Simulation summary

r2SCAN+rVV10 run on 6-atom Zn cluster on the Ta(110) surface, lowest flat-lying form finished: shortest Zn-Zn internuclear distance in the cluster = 2.60 Å, shortest distance to a surface Ta atom = 2.59 Å, net Bader charge of the cluster = -1.56 e, ms of the cluster (Hirshfeld, net) = 0.0 Bohr magnetons, cluster adhesion energy referenced to the unrelaxed gas-phase cluster in its supported shape (positive means bound) = 11.19 eV
r2SCAN+rVV10 run on a 4-atom Zn cluster on monolayer MoSe2, lowest heaped or upright form finished: shortest Zn-Zn internuclear distance in the cluster = 2.58 Å, shortest distance to a surface Se atom = 2.95 Å, net Bader charge of the cluster = 0.22 e, ms of the cluster (Hirshfeld, net) = 0.0 Bohr magnetons, cluster adhesion energy referenced to the unrelaxed gas-phase cluster in its supported shape (positive means bound) = 0.62 eV